DFT results

Zn2GeAs3 [Cc]
functional: DFT (r2SCAN)
resistivity times mean free path along worst axis: 35.1 ×10⁻¹⁶ Ω m²

Hf3ZrPt12 [P4/mmm]
functional: DFT (r2SCAN)
resistivity times mean free path along worst axis: 107 ×10⁻¹⁶ Ω m²

Cs3Ag2SrBr9 [P-3m1]
functional: r2SCAN+rVV10
resistivity times mean free path along worst axis: 210 ×10⁻¹⁶ Ω m²

V3RuIr6 [P2_1/m]
functional: DFT (r2SCAN)
resistivity times mean free path along worst axis: 21.2 ×10⁻¹⁶ Ω m²
spin polarisation of current: 4 %

Mg6GaSn2 [Immm]
functional: DFT (r2SCAN)
resistivity times mean free path along worst axis: 28.7 ×10⁻¹⁶ Ω m²

MnPdPtZn [I-4m2]
functional: DFT (r2SCAN)
resistivity times mean free path along worst axis: 32.2 ×10⁻¹⁶ Ω m²

Sc2PtSi2 [Immm]
functional: DFT (r2SCAN)
resistivity times mean free path along worst axis: 30.3 ×10⁻¹⁶ Ω m²

CoSbTe [P2/m]
functional: DFT (r2SCAN)
resistivity times mean free path along worst axis: 95.3 ×10⁻¹⁶ Ω m²
spin polarisation of current: 37 %

Ba2Cu4SnSb3 [P-4m2]
functional: DFT (r2SCAN)
resistivity times mean free path along worst axis: 54.7 ×10⁻¹⁶ Ω m²

YMg4In2 [P42/mnm]
functional: DFT (r2SCAN)
resistivity times mean free path along worst axis: 20.0 ×10⁻¹⁶ Ω m²

CaCuAgGe2 [I-4m2]
functional: DFT (r2SCAN)
resistivity times mean free path along worst axis: 16.7 ×10⁻¹⁶ Ω m²

CaRh3Zn2 [P6/mmm]
functional: DFT (r2SCAN)
resistivity times mean free path along worst axis: 14.1 ×10⁻¹⁶ Ω m²

ScPdAu6 [C2/m]
functional: DFT (r2SCAN)
resistivity times mean free path along worst axis: 16.7 ×10⁻¹⁶ Ω m²

YSc2ZrO [P4/mmm]
functional: DFT (r2SCAN)
resistivity times mean free path along worst axis: 22.3 ×10⁻¹⁶ Ω m²
spin polarisation of current: -17 %

Y2Pt4P3 [I-4m2]
functional: DFT (r2SCAN)
resistivity times mean free path along worst axis: 192 ×10⁻¹⁶ Ω m²

Ba2Pd3As2 [P2_1/c]
functional: r2SCAN+rVV10
resistivity times mean free path along worst axis: 212 ×10⁻¹⁶ Ω m²

Sc3SiN2 [P6_3/mmc]
functional: DFT (r2SCAN)
resistivity times mean free path along worst axis: 108 ×10⁻¹⁶ Ω m²

Y2NiRhB2N2 [P-4m2]
functional: DFT (r2SCAN)
resistivity times mean free path along worst axis: 15.1 ×10⁻¹⁶ Ω m²

SrGa2Si2 [I4/mmm]
functional: DFT (r2SCAN)
resistivity times mean free path along worst axis: 64.8 ×10⁻¹⁶ Ω m²

Sc5Ni4Au [P4/mmm]
functional: DFT (r2SCAN)
resistivity times mean free path along worst axis: 8.47 ×10⁻¹⁶ Ω m²

Sr2Ga3Ge4 [Cmce]
functional: DFT (r2SCAN)
resistivity times mean free path along worst axis: 45.2 ×10⁻¹⁶ Ω m²

CaAu2Al3 [C2/m]
functional: DFT (r2SCAN)
resistivity times mean free path along worst axis: 21.2 ×10⁻¹⁶ Ω m²

FeNi3Cu4 [C2/m]
functional: DFT (r2SCAN)
resistivity times mean free path along worst axis: 14.1 ×10⁻¹⁶ Ω m²

CaAu3In3 [Pmmn]
functional: DFT (r2SCAN)
resistivity times mean free path along worst axis: 24.2 ×10⁻¹⁶ Ω m²